First-principles data

At the PBEsol level, the band of the Si-O stretch of OH bonded to Si (mixed with the bend of OH bonded to Si; motion of the slab's own bonds; 6 modes per cell) at the reacting site before the step O-H* + Mo(NMe2)4 → O-Mo(NMe2)3* + HNMe2 on hydroxylated α-cristobalite SiO2(101) (single silanols, 4.9 OH/nm²) (1.6 nm² per periodic cell) (remark: such values missed their lab check in r2SCAN+rVV10) shows an intensity-weighted ⟨ν̃_harm⟩ of 906 1/cm. According to transition-state theory on r²SCAN+rVV10, the etch step (*Ge)2(*GeF)GeF + HF(g) → (*Ge)2GeF2 + *GeHF (HF breaking the Ge-Ge dimer bond) on Ge(100)-(2×1), with one F on each dimer atom (1.28 nm² cell) (remark: this method missed its lab check on barriers) has a log10 of the forward rate constant (s⁻¹) at 25 °C, starting from the adsorbed reactant of -9.3, a log10 of the forward rate constant (s⁻¹) at 250 °C, starting from the adsorbed reactant of 0.1 and a log10 of the forward rate constant (s⁻¹) at 600 °C, starting from the adsorbed reactant of 5.1. According to dielectric-dependent range-separated hybrid r²SCAN, the Ti-on-Mo substitutional defect in unsupported monolayer 2H-MoS2 subjected to 2% equibiaxial compression (remark: such values missed their lab check) has a (−/2−) level relative to the valence band maximum of 2.11 eV, a (−/2−) level's depth below the conduction band minimum of 0.90 eV and an absolute (-1/-2) transition level (vacuum level = 0) of -4.46 eV. At the RPBE//rev-vdW-DF2 level, Ta(NH2)Cp(CO)2 adsorbed on N-terminated ε-TaN(10-11) (remark: the same calculation in rev-vdW-DF2 missed its lab check) shows a formation energy referenced to solid Ta and gas-phase CH4, H2O, NH3 and H2 of 6.99 eV. At the harmonic transition-state theory on RPBE//rev-vdW-DF2 level, the reaction CH4* → CH3* + H* on Si-terminated MnP-type RhSi(011) (axes b < a < c) precovered with 8.8 CH3 per nm² (slab cell with a surface area of 1.58 nm²) (remark: the layer has a lower arrangement that the search missed; the barrier may be too high, as the path starts above the reactants' lowest state; counts from the reactant's rearranged layer; the top may be too high, as its layer is in a higher form than the reactant's; the search may have missed a lower arrangement of the layer; the barrier may be too low, as DFT didn't follow the whole path) shows a log10 γ (reaction probability per gas-phase collision with the surface, no blocking by the layer, 300 °C) of -26.6. At the rev-vdW-DF2 level, the band of the antisymmetric Al-C stretch of CH2 bonded to Al and C (mixed with the bend of OH bonded to Al and Hf; one mode per cell) at the reacting site after the step O-H* + AlEt3 → O-AlEt2* + C2H6 on hydroxylated m-HfO2(-111) (2.3 terminal OH and 2.3 μ-OH per nm²) (1.3 nm² per periodic cell) (remark: the product may have lower forms) shows an avg. bond length (stretching bonds) of 1.995 Å. At the B3LYP-D4/C-PCM level, the fourth transition state in the aqueous cleavage of the Si-Si bond of SiF3-Si(SiH3)2GeH3 (a cluster model of SiGe) by HF2⁻ (3 further explicit waters, etchant at 1 mol/L, associative path; at this point: H transfer) shows a Si-Si bond distance (bond to the leaving group) of 5.321 Å and an absolute value of the imaginary frequency of 663 1/cm. According to rev-vdW-DF2, subsurface sulfur occupying an interstitial position in Rh(110) (1.6 sulfur atoms per nm², in the most stable of the sites lying up to 2.15 Å under the surface) (remark: this method missed its lab check on pure metals; a host atom moved far off its site) has an absorption energy E_abs (S from gaseous H2S minus H2, negative values exothermic) of 0.84 eV and an energy relative to the S adatom of 3.32 eV. According to PW6B95-D3(BJ)//ωB97X-D3(BJ), the gas-phase ligand-exchange reaction PtF6 + SiH2Cl2 → PtClF5 + SiH2ClF (remark: not checked against measurements; a lower saddle may exist; strong spin-orbit coupling is left out) has an enthalpy of the activated complex at 298 K relative to the separated-reactant asymptote (triplet route, elementary step 1 of 2) of -70.0 kJ/mol. According to LAK on r²SCAN geometries, Al-doped ZnTe (F-43m, 6.25% of Zn sites substituted, 1.1×10²¹ cm⁻³) (periodic impurity array (q = 0), undoped r2SCAN+rVV10 latt. params., w/o SOC) (remark: the same calculation in HSE06 missed its lab check) has a theoretical ΔEg (undoped host, same electron density, jellium background) of -0.010 eV. According to r²SCAN, a vacancy on the hafnium sublattice neighboring a fluorine substitutional on oxygen (V(Hf)–F(O)) in hafnium silicate (No. 141) (charge -1, C1 symmetry, further mode above the host's phonon bands: the only one, largest on an O with 1 Si and 1 Hf as neighbours) has a vibrational frequency in the harmonic approximation of 1150 1/cm. At the r²SCAN level, a germanium substitutional on lanthanum neighboring a germanium substitutional on lanthanum (Ge(La)–Ge(La)) in hexagonal lanthanum oxide (charge-state-specific ground-state geometry) (remark: the pair may not be bound; not checked against measurements) shows a (2+/0) level relative to the valence band maximum of 2.14 eV, a pressure coefficient of the (+2/0) charge transition level with respect to the valence band edge of -9 meV/GPa and a ∂(E_CBM − ε(+2/0))/∂P of 11 meV/GPa. According to r²SCAN, a vacancy on the arsenic sublattice neighboring a carbon substitutional on arsenic (V(As)–C(As)) in gallium arsenide (M_tot = 0 μ_B at q = +2, M_tot = 1 μ_B at q = +1) (remark: one charge is never the lowest (negative U); this method missed its lab check) has a (2+/+) level relative to the valence band maximum of 0.19 eV and a (2+/+) level's depth below the conduction band minimum of 0.77 eV. At the RPBE//r²SCAN+rVV10 level, the etch step (*N)2(*NH)SiCl + HCl(g) → (*N)(*NH)SiCl2 + *NH (HCl breaking the Si-N back bond (to *N)) on β-Si3N4(0001) surface with 6.0 NH2 groups and 6.0 NH groups per nm² (A_cell = 1.50 nm²) (remark: not checked against measurements) shows a reaction energy from separated reactants to product of 2.58 eV and a ΔEr for the best of the sites examined (separated reactants to product) of 1.14 eV. According to r²SCAN with a full core hole, an O atom (of a hydroxyl; neighbours Zn at 2.10 Å (which has 4 O), In at 2.21 Å (5 O), In at 2.28 Å (5 O); H at 1.007 Å; 1.01 Å from the defect) at interstitial H (charge +1; as a hydroxyl; nearest metals Ga at 2.5 Å, Zn at 2.6 Å, In at 2.7 Å, Zn at 2.8 Å and In at 3.0 Å) in amorphous oxide with a metal composition of In:Ga:Zn = 2:1:1 (spectral broadening 1 eV, measured ZnO peak used as the energy calibration standard) (remark: such values missed their lab check; a learned potential made the glass; includes a lasting rearrangement of the glass) has an O K-edge onset energy (σ = 0.25 Mb) of 532.82 eV, a normalized first moment of the O K-edge XAS spectrum over 528–548 eV of 539.58 eV, a location of the 1st of 3 maxima in the O K-edge absorption cross-section of 534.2 eV, a photon energy of O K-edge absorption peak 2 of 3 of 540.0 eV and an O K-edge absorption peak energy (3rd of 3 peaks) of 545.9 eV. At the r²SCAN molecular dynamics level, the recoil ejection of S from the surface of surface obtained by adding 18.2 S atoms per nm² to bare Cu(111) (one trajectory with 5.235 eV imparted along the outward normal to the topmost atom, S, held to the surface by 3 S-Cu bonds, 0.66 nm² surface cell at 0 K) shows a PE gain (t = 9.6 fs) of 1.00 eV, a PE gain (t = 21.47 fs) of 2.59 eV, a PE gain (t = 37.21 fs) of 3.54 eV, a PE gain (t = 54.62 fs) of 4.01 eV, a PE gain (t = 84.21 fs) of 4.41 eV and a PE gain (t = 122.43 fs) of 4.74 eV.